formula, space group, theory, result
C₂₈H₂₂N₄O₂, P-1, r2SCAN+rVV10, C45 3.4 GPa; C46 -0.5 GPa; C56 -0.4 GPa
NbMnSi, Pnma, r2SCAN, C11 341 GPa; C12 151 GPa; C13 86.4 GPa; C22 275 GPa; C23 118 GPa; C33 339 GPa